{"compound": "Cu2SiSeS2", "space_group": "Imm2", "system": "electrons", "method": "r2SCAN + spin-orbit coupling", "remark": "The undoped crystal's own electrons and holes change the coefficient by 10 μV/K or more up to 10¹⁸ per cm³ at 600 K and up to 10¹⁹ at 900 K, and the second set's often at heavier doping and lower temperature too. Those values hang on the gap, and on giving electrons and holes the same relaxation time. r2SCAN usually makes a gap too narrow. HSE06 gives these bands a gap of 1.26 eV", "Seebeck coefficient at 600 K (doping 1e+18 per cm³) [μV/K]": -393, "Seebeck coefficient at 600 K (doping 1e+19 per cm³) [μV/K]": -385, "Seebeck coefficient at 600 K (doping 1e+20 per cm³) [μV/K]": -203, "Seebeck coefficient at 600 K (doping 1e+21 per cm³) [μV/K]": -61}
{"compound": "Rb3NaBe2F8", "space_group": "P-3m1", "system": "holes", "method": "HSE06 + spin-orbit coupling", "remark": "The holes are so heavy that they may hop rather than move in bands, which the calculation assumes", "Seebeck coefficient at 600 K (doping 1e+18 per cm³) [μV/K]": 852, "Seebeck coefficient at 600 K (doping 1e+19 per cm³) [μV/K]": 654, "Seebeck coefficient at 600 K (doping 1e+20 per cm³) [μV/K]": 456, "Seebeck coefficient at 600 K (doping 1e+21 per cm³) [μV/K]": 257}
{"compound": "AgCuGa2Te2Se2", "space_group": "C2", "system": "holes", "method": "HSE06 + spin-orbit coupling", "Seebeck coefficient at 600 K (doping 1e+18 per cm³) [μV/K]": 547, "Seebeck coefficient at 600 K (doping 1e+19 per cm³) [μV/K]": 354, "Seebeck coefficient at 600 K (doping 1e+20 per cm³) [μV/K]": 189, "Seebeck coefficient at 600 K (doping 1e+21 per cm³) [μV/K]": 90}
{"compound": "Ag5VO4F2", "space_group": "Amm2", "system": "holes", "method": "HSE06 + spin-orbit coupling", "Seebeck coefficient at 600 K (doping 1e+18 per cm³) [μV/K]": 737, "Seebeck coefficient at 600 K (doping 1e+19 per cm³) [μV/K]": 539, "Seebeck coefficient at 600 K (doping 1e+20 per cm³) [μV/K]": 340, "Seebeck coefficient at 600 K (doping 1e+21 per cm³) [μV/K]": 146}
{"compound": "CaAg2F8", "space_group": "I422", "system": "electrons", "method": "r2SCAN + spin-orbit coupling", "Seebeck coefficient at 600 K (doping 1e+18 per cm³) [μV/K]": -797, "Seebeck coefficient at 600 K (doping 1e+19 per cm³) [μV/K]": -599, "Seebeck coefficient at 600 K (doping 1e+20 per cm³) [μV/K]": -401, "Seebeck coefficient at 600 K (doping 1e+21 per cm³) [μV/K]": -207}
{"compound": "Ba3Sc2O6", "space_group": "I4/mmm", "system": "conduction electrons", "method": "HSE06 + spin-orbit coupling", "Seebeck coefficient at 600 K (doping 1e+18 per cm³) [μV/K]": -599, "Seebeck coefficient at 600 K (doping 1e+19 per cm³) [μV/K]": -400, "Seebeck coefficient at 600 K (doping 1e+20 per cm³) [μV/K]": -203, "Seebeck coefficient at 600 K (doping 1e+21 per cm³) [μV/K]": -40}
{"compound": "NaP15", "space_group": "P-1", "system": "conduction electrons", "method": "r2SCAN + spin-orbit coupling", "Seebeck coefficient at 600 K (doping 1e+18 per cm³) [μV/K]": -643, "Seebeck coefficient at 600 K (doping 1e+19 per cm³) [μV/K]": -445, "Seebeck coefficient at 600 K (doping 1e+20 per cm³) [μV/K]": -251, "Seebeck coefficient at 600 K (doping 1e+21 per cm³) [μV/K]": -92}
{"compound": "Mg5Pd10Si16", "space_group": "F-43m", "system": "conduction electrons", "method": "r2SCAN + spin-orbit coupling", "remark": "The undoped crystal's own electrons and holes change the coefficient by 10 μV/K or more up to 10²¹ per cm³ at 300 K, up to 10²¹ at 600 K and up to 10²¹ at 900 K, and the second set's often at heavier doping and lower temperature too. Those values hang on the overlap, and on giving electrons and holes the same relaxation time. HSE06 gives these bands no gap", "Seebeck coefficient at 600 K (doping 1e+18 per cm³) [μV/K]": -51, "Seebeck coefficient at 600 K (doping 1e+19 per cm³) [μV/K]": -51, "Seebeck coefficient at 600 K (doping 1e+20 per cm³) [μV/K]": -54, "Seebeck coefficient at 600 K (doping 1e+21 per cm³) [μV/K]": -46}
{"compound": "ordered Mg0.5Hg0.5O", "space_group": "R-3m", "system": "holes", "method": "r2SCAN + spin-orbit coupling", "Seebeck coefficient at 600 K (doping 1e+18 per cm³) [μV/K]": 760, "Seebeck coefficient at 600 K (doping 1e+19 per cm³) [μV/K]": 562, "Seebeck coefficient at 600 K (doping 1e+20 per cm³) [μV/K]": 369, "Seebeck coefficient at 600 K (doping 1e+21 per cm³) [μV/K]": 197}
{"compound": "CuAlTeS", "space_group": "I212121", "system": "electrons", "method": "r2SCAN + spin-orbit coupling", "Seebeck coefficient at 600 K (doping 1e+18 per cm³) [μV/K]": -412, "Seebeck coefficient at 600 K (doping 1e+19 per cm³) [μV/K]": -222, "Seebeck coefficient at 600 K (doping 1e+20 per cm³) [μV/K]": -80}
{"compound": "Ba2CaUO6", "space_group": "P21/c", "system": "holes", "method": "r2SCAN + spin-orbit coupling", "Seebeck coefficient at 600 K (doping 1e+18 per cm³) [μV/K]": 784, "Seebeck coefficient at 600 K (doping 1e+19 per cm³) [μV/K]": 586, "Seebeck coefficient at 600 K (doping 1e+20 per cm³) [μV/K]": 387, "Seebeck coefficient at 600 K (doping 1e+21 per cm³) [μV/K]": 185}
{"compound": "ZrSn2Se4", "space_group": "Pbam", "system": "holes", "method": "r2SCAN + spin-orbit coupling", "remark": "The undoped crystal's own electrons and holes change the coefficient by 10 μV/K or more up to 10¹⁸ per cm³ at 600 K and up to 10¹⁹ at 900 K, and the second set's often at heavier doping and lower temperature too. Those values hang on the gap, and on giving electrons and holes the same relaxation time. r2SCAN usually makes a gap too narrow. HSE06 gives these bands a gap of 0.99 eV", "Seebeck coefficient at 600 K (doping 1e+18 per cm³) [μV/K]": 541, "Seebeck coefficient at 600 K (doping 1e+19 per cm³) [μV/K]": 386, "Seebeck coefficient at 600 K (doping 1e+20 per cm³) [μV/K]": 203, "Seebeck coefficient at 600 K (doping 1e+21 per cm³) [μV/K]": 70}
{"compound": "CaMg2WN4", "space_group": "Pmn21", "system": "conduction electrons", "method": "r2SCAN + spin-orbit coupling", "Seebeck coefficient at 600 K (doping 1e+18 per cm³) [μV/K]": -719, "Seebeck coefficient at 600 K (doping 1e+19 per cm³) [μV/K]": -521, "Seebeck coefficient at 600 K (doping 1e+20 per cm³) [μV/K]": -329, "Seebeck coefficient at 600 K (doping 1e+21 per cm³) [μV/K]": -165}
{"compound": "SrCuSeF", "space_group": "P4/nmm", "system": "holes", "method": "r2SCAN + spin-orbit coupling", "Seebeck coefficient at 600 K (doping 1e+18 per cm³) [μV/K]": 690, "Seebeck coefficient at 600 K (doping 1e+19 per cm³) [μV/K]": 492, "Seebeck coefficient at 600 K (doping 1e+20 per cm³) [μV/K]": 297, "Seebeck coefficient at 600 K (doping 1e+21 per cm³) [μV/K]": 117}
{"compound": "PrBi2O4I", "space_group": "P4/mmm", "system": "holes", "method": "r2SCAN + spin-orbit coupling", "Seebeck coefficient at 600 K (doping 1e+18 per cm³) [μV/K]": 691, "Seebeck coefficient at 600 K (doping 1e+19 per cm³) [μV/K]": 493, "Seebeck coefficient at 600 K (doping 1e+20 per cm³) [μV/K]": 296, "Seebeck coefficient at 600 K (doping 1e+21 per cm³) [μV/K]": 115}
{"compound": "ReGaSi", "space_group": "P4/nmm", "system": "holes", "method": "HSE06 + spin-orbit coupling", "Seebeck coefficient at 600 K (doping 1e+18 per cm³) [μV/K]": 500, "Seebeck coefficient at 600 K (doping 1e+19 per cm³) [μV/K]": 329, "Seebeck coefficient at 600 K (doping 1e+20 per cm³) [μV/K]": 151, "Seebeck coefficient at 600 K (doping 1e+21 per cm³) [μV/K]": 39}